Computed values

A surface Ir atom (bonded to 9 Ir, and to C of the adsorbate; 0.1 Å above the adsorbate-free surface's top heavy atom) beside the adsorbed product of the step SiMe3* → SiMe2* + Me* (earlier: SiMe3(NMe2) dissociates at its bond to NMe2) on clean Ir(111) surface (coverage 0.98 × 10¹⁴ cm⁻²) was studied in r²SCAN on r²SCAN+rVV10 geometries (remark: the product may have lower forms), where its Bader atomic charge q(Ir) in the electronic ground state equals 0.07 e and its net Bader charge of the core-ionized iridium atom, core-hole charge included equals -0.11 e.